Calculated properties

r²SCAN+SOC run on orthorhombic Mg3Ga2Al(010) (space group Ibam), 7.1 Å thick film finished: average DOS within approximately ±0.2 eV of the Fermi level = 0.397 states/eV per atom